Compound & Case & Theory & Remark & Energy of the final state relative to the neutral dangling bond alone, H2 in the gas and an electron at the conduction edge of Si0.25Ge0.75 [eV] \\
\hline
a Ge dangling bond (backed by two Ge and one Si) near the interface of SiO2 on relaxed Si0.25Ge0.75(001) & 0.5 Å into the Si0.25Ge0.75 from interface 2, total charge -1, reaction: Ge-H + H in a bond of the channel → bare Ge + H2 & hybrid DFT (HSE06) & one path at one site in one model; the bonds that change differ from those named; the products have a lower arrangement; this method missed its lab check & -0.01 \\